Calculated properties

Hf₅ZrC₄N₂ (#156), neutral carbon-on-nitrogen antisite defect (C_N) (site 1 of 2), 48-atom cell by DFT-r2SCAN → mean outward relaxation of the nearest neighbours around the defect -0.015 Å, largest displacement of a host atom 0.022 Å
InGa₂Al₃P₆ (#156), neutral aluminum-on-indium antisite defect (Al_In), 48-atom cell by DFT-r2SCAN → mean outward relaxation of the nearest neighbours around the defect -0.131 Å, largest displacement of a host atom 0.161 Å
zinc-blende BePo (#216), neutral polonium-on-beryllium antisite defect (Po_Be), 32-atom cell by DFT-r2SCAN → mean outward relaxation of the nearest neighbours around the defect 0.538 Å, largest displacement of a host atom 0.538 Å
YNi2B2C (I4/mmm), neutral Y vacancy, 30-atom cell by DFT-r2SCAN → mean outward relaxation of the nearest neighbours around the defect 0.035 Å, largest displacement of a host atom 0.083 Å
Hf2ZrCo4Si4 (Immm), neutral Si-on-Co antisite, 33-atom cell by DFT-r2SCAN → mean outward relaxation of the nearest neighbours around the defect 0.028 Å, largest displacement of a host atom 0.185 Å
Zr₂RhNiCu₂In₂ (#115), neutral nickel vacancy defect (Vac_Ni), 32-atom cell by DFT-r2SCAN → mean outward relaxation of the nearest neighbours around the defect -0.009 Å, largest displacement of a host atom 0.024 Å
In2BiSbTe4 (P2/m), neutral Bi vacancy, 32-atom cell by DFT-r2SCAN → mean outward relaxation of the nearest neighbours around the defect 0.075 Å, largest displacement of a host atom 0.113 Å
Ge₁₀Si₅C (#1), neutral germanium vacancy defect (Vac_Ge) (site 5 of 10), 32-atom cell by DFT-r2SCAN → mean outward relaxation of the nearest neighbours around the defect -0.159 Å, largest displacement of a host atom 0.238 Å
HfRh₆Si₄ (#187), neutral silicon vacancy defect (Vac_Si) (9-fold site), 33-atom cell by DFT-r2SCAN → mean outward relaxation of the nearest neighbours around the defect -0.037 Å, largest displacement of a host atom 0.109 Å
Ca2PdZn7 (P-4m2), neutral Zn vacancy (site 5 of 5), 30-atom cell by DFT-r2SCAN → mean outward relaxation of the nearest neighbours around the defect -0.173 Å, largest displacement of a host atom 0.388 Å
Ga₈P₃As₃Sb₂ (#38), neutral gallium vacancy defect (Vac_Ga) (next to 4 As), 32-atom cell by DFT-r2SCAN → mean outward relaxation of the nearest neighbours around the defect -0.173 Å, largest displacement of a host atom 0.185 Å
YCu₃Al₂ (#191), neutral aluminum vacancy defect (Vac_Al), 54-atom cell by DFT-r2SCAN → mean outward relaxation of the nearest neighbours around the defect -0.039 Å, largest displacement of a host atom 0.270 Å
Mg₂TaPd₉ (#123), neutral palladium vacancy defect (Vac_Pd) (site 4 of 4), 24-atom cell by DFT-r2SCAN → mean outward relaxation of the nearest neighbours around the defect -0.036 Å, largest displacement of a host atom 0.147 Å
TaW₃S₂Se₆ (#156), neutral tantalum-on-tungsten antisite defect (Ta_W) (site 2 of 3), 36-atom cell by r²SCAN+D3(BJ) → mean outward relaxation of the nearest neighbours around the defect 0.028 Å, largest displacement of a host atom 0.039 Å
SnGe₃ (#12), neutral germanium vacancy defect (Vac_Ge) (site 3 of 6), 32-atom cell by DFT-r2SCAN → mean outward relaxation of the nearest neighbours around the defect -0.311 Å, largest displacement of a host atom 0.521 Å
NbWAlC (#164), neutral aluminum-on-carbon antisite defect (Al_C) (next to 6 W), 32-atom cell by DFT-r2SCAN → mean outward relaxation of the nearest neighbours around the defect 0.246 Å, largest displacement of a host atom 0.605 Å
BaLaNO (Pmc21), neutral Ba vacancy, 32-atom cell by DFT-HSE06 → mean outward relaxation of the nearest neighbours around the defect 0.211 Å, largest displacement of a host atom 0.425 Å
CaZnSi (#194), neutral calcium vacancy defect (Vac_Ca), 54-atom cell by DFT-r2SCAN → mean outward relaxation of the nearest neighbours around the defect -0.023 Å, largest displacement of a host atom 0.096 Å
Pt₅S₄Se₃Te₃ (#1), neutral selenium vacancy defect (Vac_Se) (site 1 of 3), 30-atom cell by r²SCAN+D3(BJ) → mean outward relaxation of the nearest neighbours around the defect 0.022 Å, largest displacement of a host atom 0.118 Å
Ba2Ag4Zn3Ga (P-4m2), neutral Ag vacancy (site 2 of 3), 30-atom cell by DFT-r2SCAN → mean outward relaxation of the nearest neighbours around the defect -0.001 Å, largest displacement of a host atom 0.174 Å
Mg₂CdZn₄O₇ (#160), neutral zinc vacancy defect (Vac_Zn) (site 3 of 4), 42-atom cell by DFT-r2SCAN → mean outward relaxation of the nearest neighbours around the defect 0.238 Å, largest displacement of a host atom 0.258 Å
KLaFe₂O₆ (#123), neutral lanthanum vacancy defect (Vac_La), 40-atom cell by DFT-r2SCAN → mean outward relaxation of the nearest neighbours around the defect 0.088 Å, largest displacement of a host atom 0.095 Å
Nb5W2Mo5 (C2/m), neutral Nb vacancy (next to 6 Mo, 6 Nb and 2 W), 36-atom cell by DFT-r2SCAN → mean outward relaxation of the nearest neighbours around the defect -0.036 Å, largest displacement of a host atom 0.122 Å
Rb₂NaLiTe₂ (#115), neutral lithium vacancy defect (Vac_Li), 24-atom cell by DFT-r2SCAN → mean outward relaxation of the nearest neighbours around the defect 0.191 Å, largest displacement of a host atom 0.207 Å
PtPd4Cu4 (I4/mmm), neutral Cu vacancy, 27-atom cell by DFT-r2SCAN → mean outward relaxation of the nearest neighbours around the defect -0.013 Å, largest displacement of a host atom 0.030 Å
LaYGeSe (#160), neutral selenium vacancy defect (Vac_Se), 28-atom cell by DFT-r2SCAN → mean outward relaxation of the nearest neighbours around the defect 0.071 Å, largest displacement of a host atom 0.098 Å
Hf5Mo5Ge6 (P321), neutral Mo-on-Hf antisite (8-fold site), 32-atom cell by DFT-r2SCAN → mean outward relaxation of the nearest neighbours around the defect -0.052 Å, largest displacement of a host atom 0.075 Å
LiBa₃Nb₂O₉ (#164), neutral lithium-on-niobium antisite defect (Li_Nb), 30-atom cell by DFT-r2SCAN → mean outward relaxation of the nearest neighbours around the defect 0.106 Å, largest displacement of a host atom 0.209 Å
Mg₂WRh₃ (#123), neutral tungsten-on-magnesium antisite defect (W_Mg), 24-atom cell by DFT-r2SCAN → mean outward relaxation of the nearest neighbours around the defect -0.039 Å, largest displacement of a host atom 0.085 Å
ZrTiMo2Si4 (Pmm2), neutral Ti vacancy, 32-atom cell by DFT-r2SCAN → mean outward relaxation of the nearest neighbours around the defect -0.041 Å, largest displacement of a host atom 0.335 Å
YbCoIn5 (P4/mmm), neutral Co vacancy, 28-atom cell by DFT-r2SCAN → mean outward relaxation of the nearest neighbours around the defect -0.009 Å, largest displacement of a host atom 0.012 Å
Au₃Ag₂In₄ (#156), neutral indium-on-silver antisite defect (In_Ag) (10-fold site), 36-atom cell by DFT-r2SCAN → mean outward relaxation of the nearest neighbours around the defect 0.035 Å, largest displacement of a host atom 0.111 Å